{"compound": "SrNb2Se6", "space_group": "P-31m", "method": "GGA-PBEsol", "computed band-gap energy [eV]": 0.29}
{"compound": "C4H5N3O2", "space_group": "P1", "method": "r2SCAN+D4", "computed band-gap energy [eV]": 2.44}
{"compound": "cubic CaVO3", "space_group": "Pm-3m", "method": "LDA (VWN)", "computed band-gap energy [eV]": 0.00}
{"compound": "Ag4Bi", "space_group": "C2/m", "system": "using the Ag4Sn cell parameters", "method": "r²SCAN", "computed band-gap energy [eV]": 0.00}